Simulation summary

diphosphorus triselenide (P2Se3) [C2/c], spin polarization neglected | r²SCAN+rVV10 | formation energy: -0.04 eV per atom
MgS4Sb2 [Fd-3m] | DFT (r2SCAN) | formation energy: -0.59 eV per atom
CuMn2O5Sr [P2/c] | r²SCAN+U | formation energy: -2.04 eV per atom
MnRe4Si2 [Cmme], spin polarization neglected | DFT (r2SCAN) | formation energy: -0.12 eV per atom
Cu4Se5W [P2/c] | r²SCAN+rVV10 | formation energy: -0.26 eV per atom
LaMo3N5 [P21] | DFT (r2SCAN) | formation energy: -0.96 eV per atom
SnSF2 [P-1] | r²SCAN+rVV10 | formation energy: -1.79 eV per atom
C2F2Ge5 [P-1] | r²SCAN+rVV10 | formation energy: -0.66 eV per atom